| Formula | Space group | Case | Method | Result |
|---|---|---|---|---|
| Pb2HfRuO6 | I4mm | - | GGA-PBE | magnetic moment 0.20 μB/atom |
| WAsI | Pm | -1.5% biaxial strain in the (001) plane | r2SCAN+rVV10 | density of states within about 0.4 eV of the Fermi level 0.459 states/eV per atom |